Simulation summary

Zr at the Σ3 (111)[1-10] symmetric tilt grain boundary in fcc Cu, one solute atom per 0.66 nm²; DFT (r2SCAN) (remark: this method missed its lab check); lowest segregation energy, referenced to a substitutional site in bulk Cu (negative values favour segregation): 0.05 eV